Calculated properties

Task: estimate the rev-vdW-DF2 result for the surface reaction MoO(OH)Br₂_ads → MoOBr₂_ads + OH_ads over Mo(111).
Answer: d_TS(Mo-O), breaking bond 2.72 angstrom, ν‡ (magnitude of the imaginary frequency, fixed slab) 91 cm^-1, Bader charge on the adsorbate in the transition state (net) -1.99 e and ΔZPE‡ (forward) -0.02 eV